Simulation summary

Crystal & System & Method & Remark & Result \\
\hline
post-reaction complex of the ligand exchange MoCl₄ + GeH₄ → MoHCl₃ + GeH₃Cl in the gas phase & multiplicity = 3 & PW6B95-D3(BJ)//ωB97X-D3(BJ) & not checked against measurements & 298 K enthalpy referenced to the isolated reactants 22.7 kJ/mol \\
Si & Bi(Si)-C(Si) complex, energetically preferred configuration in each charge state & DFT-HSE06 & - & defect relaxation volume for q = 0 -6.6 Å^3; slope of the defect formation energy versus biaxial strain in the (001) plane (tensile positive) for charge state 0 51 meV/%; minimum ∂E_form/∂ε over orientations, uniaxial tension along [110] with lateral relaxation, charge state 0 -18 meV/%; strain sensitivity of the defect formation energy under [110] uniaxial tensile stress, signed maximum over orientations (q = 0) 65 meV/% \\
reaction Ru(dmpd)2* → Ru(CH3C(CH)CHC(CH2)CH3)(dmpd)* + H* on Ru(10-15) precovered with 5.9 O per nm² & 1.69 nm² cell, dmpd: 2,4-dimethylpentadienyl & rev-vdW-DF2 & this method missed its lab check on clean surfaces' barriers; the layer rearranges into a higher form than its reference, and a lower one may exist; the search may have missed a lower arrangement of the layer & forward barrier E_a,fwd, referenced to the adsorbed reactant 0.44 eV; E_TS − E(gas-phase reactant) -2.31 eV \\
a shorted capacitor of wurtzite Al0.67Sc0.33N (0001) between Mo(110) electrodes & 8 cation planes thick, ordered alloy with zigzag chains of the rarer cation, bcc Mo strained to fit the film, abrupt single-domain model, with Sc in place of all the outermost cations at its top interface, polarized toward the top interface & PBEsol on r2SCAN+rVV10 geometries & not checked against measurements & out-of-plane electric field in the film (negative when opposite to the polarization) 6.5 MV/cm \\
amorphous SiO2 on amorphous InGaZnO4 (model 2) & Si atom (bonded to 3 O at 1.61 to 1.62 Å and 1 N at 1.69 Å; bonded to the added N; 5.2 Å into the amorphous SiO2 from the other interface) at an O vacancy with added NH (charge 0; 6.3 Å into the amorphous SiO2 from the interface) in a stack & PBEsol ΔSCF on HSE06 geometries & atoms' shifts narrowly missed their lab check; one small model of the interface; the frozen core made Si's shifts 12% too large in test molecules & Si 2p CLS vs. mean BE inside defect-free a-SiO₂ -0.39 eV; initial-state (IS) core-level shift ΔE_IS of Si 2p, with the mean binding energy inside the defect-free amorphous SiO₂ taken as zero -0.30 eV; final-state relaxation component of the silicon 2p photoemission shift from the average line inside the amorphous SiO₂ before the defect is introduced -0.09 eV \\
AlN(10-10), with one OH on each top Al and one H on each top N & etch step *Al + *NH + HCl(g) + H2O(g) → *Al-Cl + *NH-H + H2O(g) (HCl splitting its H-Cl bond over Al and NH, with H2O as the proton's relay), 0.93 nm² cell & RPBE//r2SCAN+rVV10 & not checked against measurements; a better way to the gas may need less; the surface is metastable, as it has a lower form & desorption energy of the gas-phase product 0.04 eV \\
a shorted capacitor of wurtzite ZnO (0001) between O-ended IrO2(101) electrodes & 8 cation planes thick, rutile IrO2 strained to fit the film, abrupt single-domain model & PBEsol on r2SCAN+rVV10 geometries & the same calculation in r2SCAN+rVV10 missed its lab check; sensitive to spin; a band edge is near the Fermi level in r2SCAN+rVV10, so carriers may spill into the film; includes any change in the interface's bonding & electron barrier change ΔΦ_n upon polarization switching (away from the electrode minus toward it) 0.59 eV \\
O interstitial near the Al₂O₃–Ge(001) interface & 0.5 Å into the Ge from interface 2, the lower (001) face of Ge against Al2O3, bonded to 3 Ge at charge 0, bonded to 1 Al + 2 Ge at charge -2 & DFT-HSE06 & one site in one model & total spin magnetization in charge state 0 0.00 Bohr magnetons; d(O–Ge), shortest bond of the O atom, q = 0 1.851 angstrom; partial charge of the oxygen atom from intrinsic atomic orbitals, charge state 0 -0.78 e \\
third intermediate in the aqueous cleavage of the Ge-O bond of GeF3-OSi(OH)3 (a cluster model of a silicate of Ge) by F⁻ & 3 further explicit waters, etchant at 1 mol/L, associative path; at this point: adduct & B3LYP-D4/C-PCM & - & Ge–O_LG distance (LG: leaving group) 2.068 angstrom \\
alpha-quartz SiO₂ & Mg(Si)-P(Si) complex, total magnetic moment 0 μB for q = +1 and 1 μB for q = 0, metastable configuration at q = 0 & HISS & it has rearranged away from the named sites; a lower electronic state was found; one vibration describes it poorly; such values missed their lab check & HR factor, q = +1, starting at the q = 0 geometry 57; effective phonon energy at charge +1, +1/0 configuration coordinate 57 meV; HR factor, q = 0, starting at the q = +1 geometry 240; effective phonon energy at charge 0, +1/0 configuration coordinate 24 meV \\
perovskite-type SrTiO₃/SrHfO₃ superlattice with (110) interfaces & 3/1 stacking of cation planes, fully relaxed cell, P21 symmetry, pseudocubic setting a ≤ b & r2SCAN+rVV10 & not checked against measurements & a 3.922 angstrom; unit-cell dimension b 3.960 angstrom; unit cell parameter c 3.971 angstrom; volume per formula unit 61.66 Å^3; average bond angle at the anions bridging octahedra 167.6 degrees; largest absolute difference between a cell angle and 90° 0.1 degrees \\
H_i defect in amorphous In-Ga oxide, cation ratio In:Ga = 2:1 & averaged over samples & DD-PBE0 + transition-state theory with r2SCAN prefactors & a learned potential made the glass; the activation energy is too high, to judge by measurements & common logarithm of the defect's effective diffusion coefficient in cm² s⁻¹, 100 °C, E_F = E_C, trapping at charge -1 included -18.6 \\